First-principles data

Formula, Space group, System, Method, Result
Al8Ca3La, R3m, "neutral Ca vacancy (next to 12 Al, 1 Ca and 3 La), calculated in a cell of 48 atoms", r²SCAN+SOC, electronic density of states near the Fermi level (within about 0.4 eV) 0.487 states/eV per atom
Mo12PtGe3, Pmmm, "neutral Mo vacancy (site 3 of 5), 32-atom cell", r2SCAN, electronic density of states near the Fermi level (within about 0.4 eV) 0.636 states/eV per atom
La5Ni2Sb, Fmmm, "Si dopant on a Sb site, 1 in every 4 substituted", PBEsol, electronic density of states near the Fermi level (within about 0.4 eV) 1.189 states/eV per atom
C54 Si2Ti, -, "Ca dopant on a Ti site, 1 in every 12 substituted", HSE03, electronic density of states near the Fermi level (within about 0.4 eV) 0.338 states/eV per atom
Ta5W3, P4/mmm, "Sc dopant on a Ta site (site 3 of 3), 1 in every 20 substituted", r²SCAN+SOC, electronic density of states near the Fermi level (within about 0.4 eV) 0.939 states/eV per atom
Co3FeSi4, R3, "Ge dopant on a Si site (next to 6 Co, 1 Fe and 6 Si), 1 in every 16 substituted", PBEsol, electronic density of states near the Fermi level (within about 0.4 eV) 0.616 states/eV per atom; spin polarization ratio near the Fermi energy -21.04 %; largest single-site spin moment (m_max) 0.405 Bohr magnetons
AsCuPd2, Fm-3m, -, PBEsol, electronic density of states near the Fermi level (within about 0.4 eV) 0.423 states/eV per atom
LaCo3CuC, P6/mmm, -, BEEF-vdW, electronic density of states near the Fermi level (within about 0.4 eV) 0.851 states/eV per atom
IrLaRhSb2, P4/nmm, -, r2SCAN, electronic density of states near the Fermi level (within about 0.4 eV) 0.599 states/eV per atom
AsS4Sc4, I4/m, "Ga dopant on an As site, 1 in every 4 substituted", HSEsol, electronic density of states near the Fermi level (within about 0.4 eV) 0.240 states/eV per atom
MnCo2Al, Fm-3m, "Cu substituting for Co, 25% Cu", PBEsol, electronic density of states near the Fermi level (within about 0.4 eV) 0.607 states/eV per atom; spin polarization ratio near the Fermi energy 26.47 %; cell spin magnetic moment 8.425 Bohr magnetons; largest single-site spin moment (m_max) 2.847 Bohr magnetons
Ca2IrLa2, P2/m, "Ag dopant on an Ir site, 1 in every 6 substituted", r2SCAN, electronic density of states near the Fermi level (within about 0.4 eV) 1.019 states/eV per atom
rhombohedral LaNiO3, -, "Br dopant on an O site, 1 in every 24 substituted", PBEsol, electronic density of states near the Fermi level (within about 0.4 eV) 0.418 states/eV per atom; cell spin magnetic moment 0.000 Bohr magnetons; largest single-site spin moment (m_max) 0.000 Bohr magnetons
La2GaAl7, P-4m2, -, r2SCAN, electronic density of states near the Fermi level (within about 0.4 eV) 0.448 states/eV per atom
Hf2Sb3Sc3, P63/mcm, "Bi dopant on a Sb site, 1 in every 12 substituted", rSCAN, electronic density of states near the Fermi level (within about 0.4 eV) 0.605 states/eV per atom
TiCuAl, Imma, "In substituting for Al, 1 in 12", r²SCAN+D3(BJ), electronic density of states near the Fermi level (within about 0.4 eV) 0.509 states/eV per atom; spin polarization ratio near the Fermi energy -0.25 %; cell spin magnetic moment 15.86 Bohr magnetons; largest single-site spin moment (m_max) 1.089 Bohr magnetons